Relaxed structures from a DFT study of Ta on Mo's site in free-standing monolayer MoS2 (2H) under 2% biaxial compression

They can include metastable forms and reference structures, such as a clean host or a free molecule. Learned potentials proposed many of the starting structures, and made any amorphous part.

A slab (Mo35S72Ta, charge +2, net moment 1 μB), relaxed in HSE06:
108
Lattice="18.5239 0 0 -9.262 16.0422 0 0 0 19" pbc="T T F"
S -0.003 1.838 7.916
S 3.096 1.787 7.927
S 6.182 1.786 7.929
S 9.264 1.782 7.926
S 12.342 1.785 7.929
S 15.436 1.786 7.94
S -1.551 4.488 7.919
S 1.554 4.474 7.928
S 4.638 4.459 7.929
S 7.719 4.456 7.929
S 10.805 4.458 7.929
S 13.889 4.459 7.927
S -3.089 7.137 7.929
S 0.004 7.136 7.929
S 3.088 7.135 7.927
S 6.176 7.13 7.926
S 9.264 7.126 7.929
S 12.348 7.128 7.926
S -4.625 9.797 7.929
S -1.543 9.804 7.926
S 1.543 9.806 7.927
S 4.629 9.796 7.928
S 7.717 9.795 7.929
S 10.807 9.797 7.927
S -6.15 12.454 7.919
S -3.079 12.476 7.929
S 0.002 12.474 7.927
S 3.079 12.472 7.931
S 6.153 12.456 7.919
S 9.266 12.473 7.94
S -7.671 15.12 7.916
S -4.61 15.149 7.928
S -1.538 15.149 7.927
S 4.602 15.141 7.919
S 7.676 15.126 7.936
S 1.537 15.152 7.928
Ta 0.035 0.019 9.5
Mo 3.119 0.007 9.5
Mo 6.187 0 9.5
Mo 9.26 0.001 9.5
Mo 12.342 -0.001 9.5
Mo -1.556 2.735 9.5
Mo 1.566 2.696 9.5
Mo 4.634 2.674 9.499
Mo 7.726 2.673 9.5
Mo 10.801 2.675 9.5
Mo 13.886 2.678 9.5
Mo 9.261 5.346 9.5
Mo 12.35 5.35 9.5
Mo -0.001 5.354 9.5
Mo 3.095 5.358 9.499
Mo 6.178 5.353 9.499
Mo 15.431 5.354 9.5
Mo -1.541 8.026 9.5
Mo 1.547 8.027 9.5
Mo 4.632 8.017 9.5
Mo 7.718 8.015 9.5
Mo 10.808 8.019 9.5
Mo 13.889 8.018 9.5
Mo -6.171 10.686 9.5
Mo -3.082 10.694 9.5
Mo -0.001 10.693 9.5
Mo 3.086 10.689 9.5
Mo 6.171 10.688 9.5
Mo 9.263 10.686 9.5
Mo -7.671 13.326 9.5
Mo 7.675 13.327 9.5
Mo -4.625 13.363 9.5
Mo -1.536 13.367 9.5
Mo 1.538 13.369 9.5
Mo 4.625 13.364 9.5
Mo 6.117 16.024 9.5
S -0.003 1.838 11.084
S 3.096 1.787 11.072
S 6.182 1.786 11.07
S 9.263 1.782 11.074
S 12.342 1.785 11.071
S 15.436 1.787 11.06
S -1.551 4.488 11.081
S 1.554 4.474 11.072
S 4.638 4.459 11.07
S 7.719 4.456 11.071
S 10.804 4.459 11.071
S 13.889 4.459 11.073
S -3.089 7.137 11.07
S 0.004 7.137 11.07
S 3.088 7.135 11.072
S 6.176 7.13 11.073
S 9.264 7.126 11.07
S 12.348 7.128 11.073
S -4.625 9.797 11.07
S -1.543 9.804 11.073
S 1.543 9.805 11.073
S 4.629 9.796 11.071
S 7.717 9.795 11.071
S 10.807 9.797 11.072
S -6.15 12.454 11.081
S -3.079 12.476 11.07
S 0.002 12.474 11.073
S 3.079 12.472 11.069
S 6.153 12.455 11.082
S 9.266 12.473 11.06
S -7.671 15.12 11.084
S -4.61 15.149 11.072
S -1.539 15.149 11.073
S 4.602 15.141 11.082
S 7.676 15.126 11.064
S 1.537 15.152 11.072

A slab (Mo35S72Ta, charge -1), relaxed in r2SCAN+rVV10:
108
Lattice="18.6531 0 0 -9.3265 16.154 0 0 0 19" pbc="T T F"
S 0.001 1.826 7.906
S 3.112 1.796 7.927
S 6.219 1.793 7.923
S 9.327 1.793 7.923
S 12.434 1.793 7.923
S 15.542 1.796 7.927
S -1.557 4.497 7.921
S 1.557 4.497 7.921
S 4.663 4.489 7.923
S 7.772 4.487 7.923
S 10.881 4.487 7.923
S 13.99 4.489 7.923
S -3.108 7.183 7.921
S 0 7.183 7.921
S 3.108 7.183 7.922
S 6.216 7.18 7.923
S 9.326 7.18 7.923
S 12.436 7.18 7.923
S -4.66 9.871 7.921
S -1.553 9.872 7.921
S 1.553 9.872 7.921
S 4.66 9.871 7.922
S 7.77 9.871 7.924
S 10.883 9.871 7.923
S -6.21 12.557 7.922
S -3.105 12.562 7.922
S 0 12.562 7.921
S 3.106 12.562 7.922
S 6.211 12.557 7.922
S 9.327 12.562 7.926
S -7.743 15.24 7.906
S 7.745 15.24 7.907
S -4.653 15.253 7.921
S -1.551 15.254 7.921
S 1.552 15.254 7.921
S 4.654 15.254 7.921
Ta 0.001 0 9.5
Mo 3.129 -0.001 9.5
Mo 15.525 -0.001 9.5
Mo -1.563 2.709 9.499
Mo 1.564 2.709 9.5
Mo 4.667 2.694 9.5
Mo 7.773 2.691 9.499
Mo 10.88 2.691 9.499
Mo 13.987 2.694 9.499
Mo -3.109 5.392 9.499
Mo 0 5.392 9.499
Mo 3.109 5.392 9.5
Mo 6.217 5.385 9.499
Mo 9.327 5.384 9.499
Mo 12.436 5.386 9.499
Mo -4.661 8.078 9.499
Mo -1.554 8.08 9.499
Mo 1.554 8.08 9.499
Mo 4.661 8.078 9.499
Mo 7.771 8.076 9.499
Mo 10.882 8.076 9.499
Mo -6.211 10.765 9.499
Mo -3.106 10.768 9.499
Mo 0 10.769 9.499
Mo 3.106 10.768 9.499
Mo 6.211 10.765 9.5
Mo 9.326 10.766 9.5
Mo -7.762 13.445 9.5
Mo 7.762 13.445 9.5
Mo -4.656 13.458 9.5
Mo -1.551 13.459 9.499
Mo 1.552 13.459 9.499
Mo 4.657 13.458 9.5
Mo -3.102 16.15 9.499
Mo 0 16.152 9.499
Mo 3.103 16.15 9.499
S 0 1.827 11.094
S 3.112 1.796 11.073
S 6.22 1.794 11.076
S 9.327 1.793 11.075
S 12.434 1.794 11.075
S 15.542 1.796 11.072
S -1.557 4.497 11.077
S 1.557 4.497 11.078
S 4.663 4.489 11.076
S 7.772 4.487 11.075
S 10.881 4.487 11.075
S 13.99 4.489 11.075
S -3.108 7.183 11.077
S 0 7.184 11.077
S 3.108 7.183 11.077
S 6.216 7.18 11.076
S 9.326 7.18 11.075
S 12.436 7.18 11.075
S -4.659 9.87 11.077
S -1.553 9.872 11.077
S 1.553 9.872 11.077
S 4.659 9.871 11.077
S 7.77 9.871 11.076
S 10.883 9.871 11.075
S -6.21 12.557 11.077
S -3.105 12.561 11.077
S 0.001 12.562 11.077
S 3.105 12.562 11.077
S 6.21 12.557 11.078
S 9.327 12.561 11.074
S -7.743 15.24 11.094
S 7.745 15.24 11.094
S -4.653 15.253 11.078
S -1.551 15.254 11.077
S 1.552 15.254 11.076
S 4.654 15.254 11.078

A slab (Mo35S72Ta, charge -1), relaxed in HSE06:
108
Lattice="18.5239 0 0 -9.262 16.0422 0 0 0 19" pbc="T T F"
S 0 1.821 7.911
S 3.09 1.784 7.936
S 6.177 1.781 7.932
S 9.262 1.781 7.932
S 12.347 1.781 7.932
S 15.434 1.784 7.937
S -1.547 4.467 7.93
S 1.547 4.467 7.93
S 4.631 4.458 7.932
S 7.718 4.456 7.932
S 10.806 4.456 7.932
S 13.893 4.458 7.932
S -3.087 7.134 7.931
S 0 7.134 7.931
S 3.087 7.134 7.931
S 6.174 7.13 7.932
S 9.262 7.13 7.932
S 12.35 7.13 7.932
S -4.627 9.802 7.931
S -1.542 9.804 7.931
S 1.542 9.804 7.931
S 4.627 9.802 7.931
S 7.716 9.802 7.932
S 10.807 9.802 7.932
S -6.166 12.469 7.93
S -3.083 12.475 7.931
S 0 12.475 7.931
S 3.084 12.475 7.931
S 6.167 12.469 7.93
S 9.262 12.474 7.936
S -7.684 15.131 7.911
S -4.619 15.148 7.93
S -1.54 15.148 7.931
S 1.541 15.148 7.931
S 4.62 15.148 7.93
S 7.685 15.131 7.911
Ta 0 0 9.5
Mo 3.11 -0.001 9.5
Mo 15.415 -0.001 9.5
Mo -1.554 2.693 9.5
Mo 1.555 2.693 9.5
Mo 4.635 2.676 9.5
Mo 7.72 2.673 9.5
Mo 10.805 2.673 9.5
Mo 13.889 2.676 9.5
Mo 6.175 5.349 9.5
Mo 9.262 5.347 9.5
Mo 12.349 5.349 9.5
Mo -3.088 5.356 9.5
Mo 0 5.356 9.5
Mo 3.088 5.355 9.5
Mo -4.629 8.022 9.5
Mo -1.543 8.025 9.5
Mo 1.543 8.024 9.5
Mo 4.629 8.022 9.5
Mo 7.717 8.02 9.5
Mo 10.807 8.02 9.5
Mo -6.168 10.69 9.5
Mo -3.084 10.693 9.5
Mo 0 10.695 9.5
Mo 3.084 10.693 9.5
Mo 6.168 10.69 9.5
Mo 9.262 10.69 9.5
Mo -7.707 13.349 9.5
Mo 7.707 13.349 9.5
Mo -4.623 13.364 9.5
Mo -1.541 13.366 9.5
Mo 1.541 13.366 9.5
Mo 4.624 13.364 9.5
Mo -3.079 16.039 9.5
Mo 0 16.04 9.5
Mo 3.08 16.039 9.5
S 0 1.821 11.089
S 3.091 1.784 11.064
S 6.177 1.781 11.068
S 9.262 1.781 11.068
S 12.347 1.781 11.068
S 15.434 1.784 11.064
S -1.547 4.467 11.07
S 1.547 4.467 11.07
S 4.631 4.458 11.068
S 7.719 4.456 11.067
S 10.806 4.456 11.068
S 13.893 4.459 11.068
S -3.087 7.134 11.069
S 0 7.134 11.069
S 3.087 7.134 11.069
S 6.174 7.13 11.068
S 9.262 7.13 11.068
S 12.35 7.13 11.068
S -4.627 9.802 11.069
S -1.542 9.804 11.069
S 1.542 9.804 11.069
S 4.627 9.802 11.069
S 7.716 9.802 11.068
S 10.808 9.802 11.068
S -6.166 12.469 11.07
S -3.083 12.475 11.069
S 0 12.475 11.069
S 3.083 12.475 11.069
S 6.167 12.469 11.07
S 9.262 12.474 11.064
S -7.684 15.131 11.089
S -4.62 15.148 11.07
S -1.54 15.148 11.069
S 1.54 15.148 11.069
S 4.62 15.148 11.07
S 7.685 15.131 11.089

A slab (Mo35S72Ta, charge -2, net moment 1 μB), relaxed in r2SCAN+rVV10:
108
Lattice="18.6531 0 0 -9.3265 16.154 0 0 0 19" pbc="T T F"
S 0.001 1.829 7.908
S 3.112 1.797 7.925
S 6.219 1.793 7.923
S 9.332 1.79 7.919
S 12.431 1.792 7.921
S 15.542 1.801 7.923
S -1.56 4.495 7.919
S 1.559 4.5 7.917
S 4.662 4.488 7.922
S 7.768 4.485 7.93
S 10.884 4.487 7.926
S 13.994 4.487 7.917
S -3.109 7.182 7.922
S 0.005 7.181 7.917
S 3.105 7.182 7.92
S 6.218 7.187 7.917
S 9.327 7.182 7.926
S 12.436 7.181 7.921
S -4.661 9.869 7.921
S -1.556 9.871 7.928
S 1.557 9.872 7.925
S 4.665 9.868 7.914
S 7.767 9.869 7.92
S 10.885 9.874 7.917
S -6.212 12.555 7.92
S -3.104 12.568 7.916
S 0.001 12.565 7.925
S 3.105 12.562 7.919
S 6.21 12.556 7.922
S 9.331 12.558 7.924
S -7.741 15.24 7.908
S 7.742 15.239 7.91
S -4.649 15.252 7.917
S -1.555 15.251 7.919
S 1.553 15.258 7.915
S 4.652 15.252 7.921
Ta 0.002 0.001 9.5
Mo 3.136 -0.002 9.5
Mo 15.519 0.006 9.5
Mo -1.564 2.712 9.5
Mo 1.566 2.716 9.5
Mo 4.666 2.693 9.5
Mo 7.778 2.681 9.5
Mo 10.881 2.69 9.5
Mo 13.988 2.695 9.5
Mo -3.111 5.392 9.5
Mo 0.001 5.392 9.5
Mo 3.11 5.39 9.5
Mo 6.21 5.395 9.5
Mo 9.329 5.386 9.5
Mo 12.445 5.382 9.5
Mo -4.663 8.077 9.5
Mo -1.549 8.07 9.5
Mo 1.555 8.079 9.5
Mo 4.663 8.08 9.5
Mo 7.77 8.078 9.5
Mo 10.883 8.085 9.5
Mo -6.211 10.763 9.5
Mo -3.113 10.778 9.5
Mo 0.003 10.771 9.5
Mo 3.116 10.765 9.5
Mo 6.209 10.764 9.5
Mo 9.328 10.764 9.5
Mo -7.76 13.443 9.5
Mo 7.765 13.437 9.5
Mo -4.654 13.458 9.5
Mo -1.552 13.461 9.5
Mo 1.553 13.469 9.5
Mo 4.655 13.456 9.5
Mo 3.102 16.148 9.5
Mo -3.104 16.15 9.5
Mo 0.002 16.15 9.5
S 0.001 1.829 11.092
S 3.112 1.797 11.075
S 6.219 1.793 11.077
S 9.332 1.79 11.082
S 12.431 1.792 11.079
S 15.542 1.801 11.077
S -1.56 4.495 11.081
S 1.559 4.5 11.083
S 4.662 4.488 11.078
S 7.768 4.485 11.071
S 10.884 4.486 11.074
S 13.995 4.487 11.084
S -3.109 7.182 11.079
S 0.006 7.181 11.083
S 3.105 7.182 11.08
S 6.217 7.187 11.083
S 9.327 7.182 11.074
S 12.436 7.18 11.08
S -4.661 9.869 11.08
S -1.556 9.871 11.072
S 1.557 9.872 11.076
S 4.665 9.868 11.086
S 7.767 9.869 11.08
S 10.884 9.874 11.083
S -6.213 12.555 11.081
S -3.104 12.568 11.084
S 0.001 12.565 11.076
S 3.105 12.562 11.081
S 6.209 12.556 11.078
S 9.331 12.558 11.077
S -7.741 15.24 11.092
S 7.742 15.239 11.09
S -4.649 15.252 11.084
S -1.555 15.251 11.082
S 1.554 15.258 11.085
S 4.653 15.252 11.079

A slab (Mo35S72Ta, charge +1, net moment 2 μB), relaxed in rev-vdW-DF2:
108
Lattice="18.6397 0 0 -9.3199 16.1425 0 0 0 19" pbc="T T F"
S 0 1.83 7.893
S 3.111 1.796 7.913
S 6.217 1.794 7.91
S 9.32 1.794 7.909
S 12.423 1.795 7.909
S 15.53 1.796 7.913
S -1.557 4.498 7.906
S 1.558 4.497 7.907
S 4.662 4.487 7.91
S 7.767 4.484 7.91
S 10.872 4.485 7.91
S 13.978 4.487 7.909
S -3.107 7.179 7.909
S 0.001 7.179 7.909
S 3.107 7.178 7.909
S 6.213 7.174 7.909
S 9.32 7.173 7.91
S 12.427 7.174 7.909
S -4.656 9.862 7.909
S -1.551 9.866 7.909
S 1.553 9.866 7.909
S 4.657 9.863 7.909
S 7.766 9.861 7.909
S 10.875 9.861 7.909
S -6.203 12.545 7.906
S 6.204 12.545 7.906
S -3.102 12.553 7.909
S 0.001 12.554 7.909
S 3.103 12.553 7.909
S 9.321 12.551 7.913
S -7.735 15.227 7.893
S -4.646 15.243 7.906
S -1.549 15.244 7.909
S 1.55 15.244 7.908
S 4.647 15.243 7.906
S 7.736 15.228 7.893
Ta 0 -0.001 9.5
Mo 6.22 -0.001 9.5
Mo 9.321 0 9.5
Mo 12.42 -0.001 9.5
Mo -1.564 2.714 9.5
Mo 1.564 2.713 9.5
Mo 4.665 2.693 9.5
Mo 7.769 2.691 9.5
Mo 10.871 2.691 9.5
Mo 13.976 2.693 9.5
Mo -3.109 5.387 9.5
Mo 0.001 5.388 9.5
Mo 3.109 5.387 9.5
Mo 6.215 5.383 9.5
Mo 9.32 5.381 9.5
Mo 12.425 5.383 9.5
Mo -4.66 8.071 9.5
Mo -1.553 8.074 9.5
Mo 1.554 8.074 9.5
Mo 4.66 8.072 9.5
Mo 7.766 8.069 9.5
Mo 10.874 8.069 9.5
Mo -6.209 10.756 9.5
Mo -3.103 10.76 9.5
Mo 0.001 10.762 9.5
Mo 3.105 10.76 9.5
Mo 6.209 10.756 9.5
Mo 9.32 10.757 9.5
Mo -7.751 13.431 9.5
Mo -4.654 13.449 9.5
Mo 4.655 13.449 9.5
Mo 7.753 13.432 9.5
Mo -1.55 13.451 9.5
Mo 1.552 13.451 9.5
Mo -6.188 16.14 9.5
Mo 6.189 16.14 9.5
S 0 1.83 11.107
S 3.111 1.795 11.087
S 6.217 1.794 11.091
S 9.32 1.794 11.091
S 12.423 1.794 11.09
S 15.529 1.796 11.087
S -1.557 4.498 11.094
S 1.558 4.497 11.094
S 4.662 4.487 11.091
S 7.768 4.484 11.091
S 10.873 4.484 11.09
S 13.978 4.487 11.091
S -3.107 7.179 11.091
S 0 7.179 11.092
S 3.107 7.179 11.092
S 6.214 7.175 11.091
S 9.32 7.174 11.09
S 12.427 7.174 11.091
S -4.656 9.862 11.091
S -1.551 9.866 11.092
S 1.553 9.866 11.091
S 4.657 9.863 11.091
S 7.766 9.862 11.09
S 10.875 9.861 11.091
S -6.203 12.545 11.094
S 6.204 12.545 11.094
S -3.102 12.553 11.091
S 0.001 12.554 11.091
S 3.103 12.553 11.091
S 9.321 12.551 11.087
S -7.734 15.227 11.107
S -4.646 15.242 11.094
S -1.549 15.244 11.091
S 1.55 15.244 11.091
S 4.647 15.243 11.094
S 7.735 15.228 11.107

A slab (Mo35S72Ta, net moment 1 μB), relaxed in rev-vdW-DF2:
108
Lattice="18.6397 0 0 -9.3199 16.1425 0 0 0 19" pbc="T T F"
S -0.002 1.828 7.895
S 3.112 1.798 7.912
S 6.219 1.792 7.909
S 9.319 1.792 7.91
S 12.424 1.795 7.91
S 15.535 1.793 7.918
S -1.556 4.501 7.903
S 1.558 4.494 7.908
S 4.661 4.485 7.912
S 7.767 4.485 7.91
S 10.874 4.484 7.911
S 13.978 4.485 7.91
S -3.105 7.178 7.91
S 0 7.178 7.91
S 3.107 7.179 7.908
S 6.214 7.174 7.91
S 9.319 7.173 7.91
S 12.427 7.176 7.91
S -4.657 9.863 7.909
S -1.552 9.867 7.909
S 1.554 9.865 7.909
S 4.656 9.862 7.908
S 7.766 9.863 7.911
S 10.877 9.861 7.909
S -6.207 12.549 7.911
S 6.208 12.546 7.909
S 9.319 12.548 7.911
S -3.101 12.552 7.907
S -0.001 12.553 7.909
S 3.103 12.553 7.909
S -7.734 15.227 7.887
S -4.65 15.243 7.91
S -1.55 15.244 7.909
S 1.551 15.243 7.91
S 4.644 15.24 7.903
S 7.736 15.231 7.895
Mo 3.121 0.002 9.5
Mo 6.221 -0.001 9.5
Mo 12.422 -0.001 9.5
Mo -1.559 2.724 9.5
Mo 1.568 2.707 9.5
Mo 4.667 2.689 9.5
Mo 7.768 2.691 9.5
Mo 10.871 2.689 9.5
Mo 13.977 2.691 9.5
Mo -3.107 5.385 9.5
Mo -0.001 5.385 9.5
Mo 3.108 5.391 9.5
Mo 6.214 5.382 9.5
Mo 9.321 5.38 9.5
Mo 12.427 5.384 9.5
Mo -4.658 8.071 9.5
Mo -1.553 8.076 9.5
Mo 1.554 8.073 9.5
Mo 4.66 8.071 9.5
Mo 7.766 8.07 9.5
Mo 10.873 8.069 9.5
Mo -6.208 10.756 9.5
Mo -3.104 10.761 9.5
Mo 0.001 10.761 9.5
Mo 3.105 10.761 9.5
Mo 6.205 10.755 9.5
Mo 9.324 10.756 9.5
Mo -4.65 13.447 9.5
Mo 1.55 13.449 9.5
Mo 7.761 13.432 9.5
Mo 10.877 13.438 9.5
Mo -1.551 13.45 9.5
Mo 4.655 13.45 9.5
Ta -9.31 16.137 9.5
Mo 0.001 16.141 9.5
Mo 6.182 16.13 9.499
S -0.002 1.827 11.105
S 3.112 1.798 11.088
S 6.219 1.792 11.091
S 9.319 1.792 11.09
S 12.424 1.795 11.09
S 15.535 1.793 11.081
S -1.556 4.501 11.097
S 1.558 4.494 11.092
S 4.661 4.485 11.089
S 7.767 4.485 11.09
S 10.874 4.484 11.089
S 13.978 4.485 11.09
S -3.105 7.178 11.09
S 0 7.178 11.09
S 3.107 7.18 11.092
S 6.214 7.174 11.09
S 9.319 7.173 11.09
S 12.427 7.176 11.09
S -4.657 9.863 11.091
S -1.552 9.867 11.091
S 1.554 9.865 11.091
S 4.656 9.862 11.092
S 7.766 9.863 11.089
S 10.877 9.861 11.091
S -6.207 12.548 11.089
S 6.208 12.547 11.091
S 9.318 12.548 11.089
S -3.101 12.552 11.092
S -0.001 12.553 11.091
S 3.103 12.554 11.09
S -7.734 15.227 11.113
S -4.65 15.243 11.09
S -1.55 15.244 11.091
S 1.552 15.243 11.09
S 4.644 15.24 11.097
S 7.736 15.231 11.104

A slab (Mo35S72Ta, charge -1), relaxed in rev-vdW-DF2:
108
Lattice="18.6397 0 0 -9.3199 16.1425 0 0 0 19" pbc="T T F"
S 0.001 1.827 7.892
S 3.108 1.794 7.915
S 6.214 1.792 7.911
S 9.32 1.792 7.91
S 12.426 1.792 7.91
S 15.532 1.794 7.915
S -1.556 4.494 7.908
S 1.555 4.494 7.909
S 4.659 4.485 7.911
S 7.766 4.484 7.911
S 10.874 4.484 7.91
S 13.98 4.485 7.91
S -3.106 7.178 7.909
S 0 7.179 7.909
S 3.105 7.178 7.909
S 6.212 7.175 7.911
S 9.319 7.175 7.911
S 12.427 7.175 7.91
S -4.656 9.864 7.909
S -1.552 9.866 7.908
S 1.552 9.866 7.909
S 4.656 9.864 7.909
S 7.765 9.865 7.911
S 10.875 9.865 7.911
S -6.206 12.548 7.909
S 6.206 12.548 7.909
S -3.103 12.553 7.909
S 0 12.553 7.908
S 3.103 12.553 7.909
S 9.32 12.554 7.914
S -7.737 15.229 7.893
S -4.649 15.242 7.908
S -1.55 15.243 7.909
S 1.551 15.243 7.909
S 4.651 15.243 7.909
S 7.738 15.229 7.894
Ta 0.001 0 9.5
Mo -1.561 2.708 9.499
Mo 1.562 2.708 9.5
Mo 4.663 2.692 9.5
Mo 7.768 2.689 9.499
Mo 10.872 2.689 9.499
Mo 13.977 2.692 9.499
Mo -3.107 5.389 9.499
Mo 0 5.389 9.499
Mo 3.106 5.388 9.5
Mo 6.213 5.382 9.499
Mo 9.32 5.381 9.499
Mo 12.427 5.382 9.499
Mo -4.658 8.073 9.499
Mo -1.553 8.075 9.499
Mo 1.552 8.075 9.499
Mo 4.657 8.073 9.499
Mo 7.765 8.071 9.499
Mo 10.874 8.071 9.499
Mo -6.207 10.758 9.499
Mo -3.103 10.76 9.499
Mo 0 10.762 9.499
Mo 3.103 10.761 9.499
Mo 6.206 10.758 9.5
Mo 9.319 10.759 9.5
Mo -7.755 13.436 9.5
Mo -4.652 13.448 9.5
Mo -1.55 13.449 9.499
Mo 1.551 13.45 9.499
Mo 4.653 13.448 9.5
Mo 7.755 13.436 9.5
Mo -6.193 16.14 9.5
Mo -3.099 16.139 9.499
Mo 0 16.14 9.499
Mo 3.1 16.139 9.499
Mo 6.194 16.14 9.5
S 0 1.827 11.107
S 3.109 1.794 11.085
S 6.215 1.793 11.088
S 9.32 1.792 11.088
S 12.426 1.793 11.088
S 15.532 1.795 11.084
S -1.556 4.494 11.09
S 1.555 4.494 11.09
S 4.659 4.486 11.088
S 7.766 4.484 11.088
S 10.874 4.484 11.087
S 13.98 4.486 11.088
S -3.106 7.178 11.089
S 0 7.179 11.09
S 3.105 7.178 11.09
S 6.212 7.175 11.088
S 9.32 7.175 11.088
S 12.427 7.175 11.088
S -4.656 9.863 11.089
S -1.552 9.866 11.09
S 1.552 9.866 11.09
S 4.656 9.864 11.09
S 7.765 9.864 11.088
S 10.875 9.864 11.088
S -6.205 12.548 11.09
S 6.206 12.548 11.091
S -3.102 12.553 11.09
S 0 12.553 11.09
S 3.103 12.553 11.09
S 9.32 12.553 11.086
S -7.736 15.229 11.107
S -4.649 15.242 11.091
S -1.55 15.243 11.09
S 1.55 15.243 11.089
S 4.65 15.243 11.091
S 7.738 15.229 11.108
